At the DFT-HSE06 level, aluminum substituting for gallium (site 2 of 2) in In₂GeGa₂Te₅ (Cm, No. 8) (substituted fraction x = 1/6) shows an electronic density of states near the Fermi level (within about 0.4 eV) of 0.285 states/eV per atom. At the DFT-r2SCAN level, a neutral La interstitial in La2ScGe2 (P4/mbm) (30-atom cell) shows an electronic density of states near the Fermi level (within about 0.4 eV) of 0.823 states/eV per atom. According to optB86b-vdW, tantalum substituting for niobium in strontium niobium oxide Sr₃Nb₂O₇ (I4/mmm, No. 139) (substituted fraction x = 1/4) has an electronic density of states near the Fermi level (within about 0.4 eV) of 0.235 states/eV per atom. At the r2SCAN+rVV10 level, Ni₄AuZn₃ intermetallic (Pmma, No. 51) shows an electronic density of states near the Fermi level (within about 0.4 eV) of 0.573 states/eV per atom.